Computed values

compound  space group  system  theory  result
cubic zirconium nitride fluoride  F-43m  uniaxial [001] strain of +1%  DFT-PBEsol  cell volume per atom 11.5 Å3/atom
monoclinic TiMoS3  P21/m  (001) biaxial strain, ε = -0.75%  DFT-r2SCAN  distance from molybdenum to the furthest atom in its first coordination sphere 2.782 angstrom; out-of-plane strain normal to (001) 0.448 %